Calculated properties

HSE06@PBE run on SiS2-type BeCl2 finished: calculated minimum direct band gap = 8.132 eV